First-principles data

We ran DFT-LDA on the (001) facet of rocksalt KF (10.6 Å thick film) (remark: doubtful: it includes the strain energy of another functional's geometry) and found that its surface energy is 0.3 J/m2. We ran optB86b-vdW on the (10-10) facet of trigonal Mg2SnS3 (P-3m1) (6.6 Å thick film) (remark: doubtful: it includes the strain energy of another functional's geometry) and found that its surface energy is 0.7 J/m2.